Calculated properties

Crystal & Symmetry & System & Method & Result \\
\hline
Zn2SiGeP4 & I-4, No. 82 & - & optB86b-vdW+U & conduction-band effective mass 0.41 m₀ \\
InAlNSb & P3m1 & neutral In vacancy, 36-atom cell & PBEsol & mean outward displacement of first-shell atoms from the defect site 0.527 Å; maximum host-atom displacement 0.528 Å \\